First-principles data

compound & space group & system & theory & calculated electronic band gap [eV] \\
\hline
orthorhombic NaAgN$_{2}$O$_{4}$ & #43 & (010) surface plane, t$_{film}$ = 8.3 Å & HSE06 & 4.16 \\